MnCo2Al (space group Fm-3m), Zn substituting for Mn, 1 in 8
functional: WC
average DOS within approximately ±0.4 eV of the Fermi level: 0.797 states/eV per atom
spin polarisation of the electronic states near the Fermi level: 46.14 %
total spin moment ms of the cell: 28.42 Bohr magnetons
largest local magnetic moment (spin contribution): 2.636 Bohr magnetons

tetragonal Ba2AuSb (space group P4/mmm, #123), V_Au^×, simulation box of 32 atoms
functional: PBEsol
avg. 1NN radial relaxation around the defect (+ outward, − inward): 0.120 Å
maximum atomic displacement in the host lattice: 0.133 Å